First-principles data

Task: estimate the DFT (PBE) result for tetragonal Mg₅Ag₉Ga₆ in I-4.
Answer: atomic volume 17.9 Å3/atom

Q: What does r2SCAN+U give for trigonal Hg₂MnF₆ in P-31m?
A: The formation energy is -2.01 eV/atom.

Q: What does DFT (r2SCAN) give for trigonal Co₅Zn in P-3m1?
A: The net spin moment is 1.54 μB per atom.

Q: What does r2SCAN+rVV10 give for ZrCl3 in P63/mcm?
A: The density is 3.13 g cm⁻³, the signed distance to the hull of all other phases (positive above) is 9 meV/atom, the cohesive energy of the solid is 4.59 eV/atom and the density of states at the Fermi level is 0.15 per eV per atom.
Experiment gives ZrCl3 (phase not stated) a density of 3.05 g/cm³.

Q: What does DFT (r2SCAN) give for orthorhombic VI₂ in Pbcn?
A: The formation energy is -0.77 eV/atom.
When VI2 (P-3m1) is measured, the formation enthalpy is -60.1 kcal/mol (298 K).

Task: estimate the DFT (PBE) result for tetragonal Tm₂MgPt₂ in P4/mbm.
Answer: formation energy -1.08 eV/atom

Q: What does DFT (r2SCAN) give for cubic Mn₄Ni₅As₄ in P-43m?
A: The atomic volume is 14.0 Å3/atom.

Q: What does DFT (r2SCAN) give for tetragonal La₂Mn₃FeSi₄ in P-4m2?
A: The formation energy is -0.59 eV/atom.

Q: What does DFT (r2SCAN) give for monoclinic Ca₂BN₂(N₃) in P2/m?
A: The density is 2.27 g cm⁻³ and the cohesive energy of the solid is 5.07 eV/atom.

Task: estimate the harmonic phonons (r2SCAN+rVV10, with PBE+U's Born charges) result for trigonal KNiAlF₆ in P312 (element: F).
Answer: r2SCAN frequency of the lowest optical mode at Γ (negative values denote imaginary frequencies) 124 1/cm, highest optical phonon frequency at the Gamma point calculated with r2SCAN without LO/TO splitting 588 1/cm, DFT (r2SCAN) frequency of the lowest-lying period-doubling lattice mode (imaginary taken as negative) 49 1/cm, phonon ω_min (r2SCAN, negative if imaginary, else 0) 0 1/cm, maximum phonon energy ħω_max (r²SCAN) 665 1/cm and first moment of the normalized r2SCAN phonon density of states 312 1/cm

Q: What does r2SCAN+rVV10 give for hexagonal BaHgSn in P6₃/mmc?
A: The bulk modulus is 38 GPa.

Task: estimate the DFT (PBE) result for tetragonal La₂Pd₂Pb in P4/mbm.
Answer: formation energy -0.83 eV/atom

Q: What does r2SCAN, with a core hole give for Rh3Te8 in R-3 (element: Rh)?
A: The average Rh 3d5/2 binding energy (core-hole method) is 307.54 eV and the maximum Rh 3d5/2 BE difference between sites is 0.00 eV.

Q: What does r2SCAN+rVV10 give for hexagonal KLuPo₂ in P6₃/mmc?
A: The atomic volume is 36.3 Å3/atom.

Q: What does r2SCAN+rVV10 give for Cs2(N3)Br in P4/mbm?
A: The formation energy is -0.86 eV/atom.

Q: What does DFT (r2SCAN) give for tetragonal PbF₄ in I4₁/amd?
A: The shear modulus of elasticity is 29 GPa and the Young's modulus is 74 GPa.

Q: What does r2SCAN+U give for tetragonal BaV₆O₁₂ in I4/m?
A: The calculated VBM–CBM gap is 0.37 eV.

Q: What does r2SCAN+U give for monoclinic PbFeGaO₄ in C2?
A: The net spin moment is 0.00 μB per atom.

Q: What does DFT (r2SCAN) give for Ti4Co5Si4 in P-43m?
A: The formation energy is -0.62 eV/atom.

Task: estimate the PBE+U result for monoclinic Ni₉O₁₀ in C2/m.
Answer: density 6.03 g cm⁻³ and density of states at the Fermi level 0.25 per eV per atom

Q: What does r2SCAN+rVV10 give for Cs2LiVO4 in Cmc21?
A: The bulk modulus is 38 GPa.

Q: What does HSEsol give for monoclinic TlAlSiTe₄ in P2?
A: The atomic volume is 33.7 Å3/atom.

Q: What does r2SCAN+rVV10 give for monoclinic Ba₂GeAs₂ in P2₁/c?
A: The formation energy is -1.11 eV/atom.

Q: What does r2SCANh give for RaAlSiH in P63mc?
A: The calculated direct band gap is 0.99 eV and the density is 5.21 g cm⁻³.

Task: estimate the DFT (r2SCAN) result for chalcopyrite ZnSnN₂.
Answer: density 6.52 g cm⁻³ and signed distance to the hull of all other phases (positive above) 7 meV/atom

Task: estimate the DFT (PBE) result for Na3Co4S8 in P-3m1.
Answer: atomic volume 17.4 Å3/atom

Q: What does hybrid DFT (HSE06) give for trigonal CsBi₂ClF₆ in P-3m1?
A: The calculated direct band gap is 5.87 eV.

Q: What does r2SCAN+rVV10 give for orthorhombic Y₂MnS₄ in Cmc2₁?
A: The density is 4.02 g cm⁻³, the signed distance to the hull of all other phases (positive above) is 28 meV/atom and the cohesive energy of the solid is 5.51 eV/atom.
When it is measured, the density is 3.94 g/cm³ (MnY2S4 type).

Task: estimate the DFT (r2SCAN) result for orthorhombic GdCo₂In in Pmma.
Answer: maximum local magnetic moment 7.15 μ_B, Js 0.00 T, abs((N_↑ − N_↓)/(N_↑ + N_↓)) at EF 0.0 % and energy advantage of parallel spin alignment over the best alternative arrangement -31 meV per magnetic atom

Q: What does DFT (r2SCAN) give for cubic Li₂Ca in Fm-3m?
A: The density is 0.81 g cm⁻³, the cohesive energy of the solid is 1.30 eV/atom and the density of states at the Fermi level is 0.76 per eV per atom.

Q: What does hybrid DFT (HSE06) give for orthorhombic SrSO₄ in Pmn2₁?
A: The calculated VBM–CBM gap is 7.69 eV.

Task: estimate the DFT (PBE) result for tetragonal Mn₂Pd₅Ge in P4/mmm.
Answer: density 9.87 g cm⁻³ and cohesive energy of the solid 4.07 eV/atom